Calculated properties

SevenNet-0 (machine-learned potential) run on Sc2O2ClBr, Te-on-Br substitution in a sheet, 1 in every 4 substituted finished: ΔE_sub = 2.26 eV
DFT (PBEsol) run on Ba3Au2Zn2As4 (P-3m1), Co-on-Au substitution, 1 in every 6 substituted finished: ΔE_sub = 1.31 eV
SevenNet-0 (machine-learned potential) run on K2CaSnO4 (P2/m), F-on-O substitution (next to 1 Ca and 2 Sn), 1 in every 16 substituted finished: ΔE_sub = -1.23 eV
SevenNet-0 (machine-learned potential) run on Ca6PtO8 (Fm-3m), F-on-O substitution (6-fold site), 1 in every 32 substituted finished: ΔE_sub = -0.77 eV
HSE06 hybrid DFT run on TaNb2CrN2 (P4/nmm), Ni-on-Cr substitution, 1 in every 8 substituted finished: ΔE_sub = 0.45 eV
DFT-LDA run on TiB2 (P-3m1), Zr-on-Ti substitution, 1 in every 18 substituted (remark: doubtful: it includes the strain energy of another functional's geometry) finished: ΔE_sub = 0.76 eV
r2SCAN+SOC run on MgTi3C (Pm-3m), Cu-on-Mg substitution, 1 in every 7 substituted (remark: doubtful: it includes the strain energy of another functional's geometry) finished: ΔE_sub = -0.14 eV
PET-OMAD-S (machine-learned potential) run on NbAu2 (P6/mmm), In-on-Au substitution, 1 in every 18 substituted finished: ΔE_sub = 0.35 eV
SevenNet-0 (machine-learned potential) run on BaB2GeO6 (R-3), N-on-O substitution, 1 in every 24 substituted finished: ΔE_sub = 4.58 eV
DFT (PBEsol) run on Ti5Ge (C2/m), Sc substituting for Ti (site 1 of 3), 1 in 30 finished: ΔE_sub = 0.13 eV
TM run on CdCN2 (R-3m), Mo-on-Cd substitution, 1 in every 8 substituted (remark: doubtful: it includes the strain energy of another functional's geometry) finished: ΔE_sub = 1.69 eV
MS-B86bl run on WAl5 (P6322), Hg-on-Al substitution (site 1 of 3), 1 in every 30 substituted (remark: doubtful: it includes the strain energy of another functional's geometry) finished: ΔE_sub = 1.52 eV
HSE06 hybrid DFT run on cubic Laves phase TaCo2, Ru-on-Co substitution, 1 in every 16 substituted (remark: doubtful: the cells may be in different spin or electronic states, so their differences needn't come from the stated change) finished: ΔE_sub = -1.54 eV
r2SCAN meta-GGA run on GdCo9Si2 (I41/amd), Mn-on-Co substitution (12-fold site), 1 in every 18 substituted (remark: doubtful: it includes the strain energy of another functional's geometry) finished: ΔE_sub = -0.61 eV
r2SCAN meta-GGA run on wurtzite-derived MgGeN2, Cd-on-Ge substitution, 1 in every 8 substituted finished: ΔE_sub = 5.56 eV
r2SCAN meta-GGA run on hexagonal YGaO3 (P63cm), Rh substituting for Ga, 1 in 6 finished: ΔE_sub = 4.44 eV
HSE06 hybrid DFT run on Sc3Se (Pnma), La-on-Sc substitution (14-fold site), 1 in every 24 substituted finished: ΔE_sub = 0.50 eV
r2SCAN meta-GGA run on Pb7S5Se2 (C2/m), In substituting for Pb (site 1 of 4), 1 in 21 finished: ΔE_sub = 0.68 eV
r2SCAN meta-GGA run on zinc-blende InAs (F-43m), P-on-In substitution, 1 in every 16 substituted finished: ΔE_sub = 2.62 eV
DFT (PBEsol) run on Sn3Si4Ge7 (R3), As-on-Ge substitution (site 2 of 3), 1 in every 14 substituted (remark: doubtful: the k-mesh, or the interpolation on it, may be too coarse) finished: ΔE_sub = 0.38 eV
AM05 run on Al4Zr2C5 (R-3m), Au-on-Zr substitution, 1 in every 8 substituted (remark: doubtful: it includes the strain energy of another functional's geometry) finished: ΔE_sub = 6.87 eV
r2SCAN meta-GGA run on CaF2-type NiSi2, Ti-on-Si substitution, 1 in every 16 substituted finished: ΔE_sub = -0.61 eV
DFT (PBEsol) run on B2 PdAl (Pm-3m), Ga substituting for Al, 1 in 16 finished: ΔE_sub = 0.60 eV
PET-MAD-S 1.6 (machine-learned potential) run on Mo3B2 (P4/mbm), Mg substituting for Mo (12-fold site), 1 in 18 finished: ΔE_sub = 0.36 eV
r2SCAN+SOC run on D022 TaAl3, As-on-Al substitution (site 2 of 2), 1 in every 27 substituted finished: ΔE_sub = 1.43 eV
HSE06 hybrid DFT run on CaSeO3 (P21/c), H-on-O substitution (site 2 of 3), 1 in every 24 substituted finished: ΔE_sub = 4.44 eV
DFT (PBEsol) run on ScCo2ZnGe2 (P-3m1), Ga-on-Zn substitution, 1 in every 6 substituted finished: ΔE_sub = -0.16 eV
DFT (PBEsol) run on CsSiTe3 (Cc), Bi-on-Te substitution (site 2 of 6), 1 in every 24 substituted (remark: doubtful) finished: ΔE_sub = 0.69 eV
HSE06 hybrid DFT run on Ni3B (P1), Cu-on-Ni substitution (next to 3 B and 10 Ni), 1 in every 24 substituted (remark: doubtful: it includes the strain energy of another functional's geometry) finished: ΔE_sub = 0.24 eV
HSE06 hybrid DFT run on InGaBAs3 (Imm2), Al-on-In substitution, 1 in every 5 substituted finished: ΔE_sub = -0.86 eV
HSE06 hybrid DFT run on Ag2HgGeSe3Te (Cm), Cd-on-Ag substitution, 1 in every 8 substituted (remark: doubtful: it includes the strain energy of another functional's geometry) finished: ΔE_sub = -0.41 eV
r2SCAN+D3(BJ) run on Be12Au (I4/mmm), Cd-on-Au substitution, 1 in every 4 substituted finished: ΔE_sub = 1.38 eV